Computed values

formula & case & theory & remark & mean length of the stretching bonds [Å] \\
\hline
amorphous SiO₂ with 4.1 OH/nm² & band of the O-H stretch of weakly hydrogen-bonded OH bonded to Si (one mode per cell) at the reacting site after the step O-H* + O-MoOCl3* → (O)2MoOCl2* + HCl (earlier: MoOCl4 binds at O-H and loses Cl as HCl), 1.5 nm² supercell & PBEsol & one small patch, and a learned potential made the glass; another conformer than in r2SCAN+rVV10; the product may have lower forms & 0.993 \\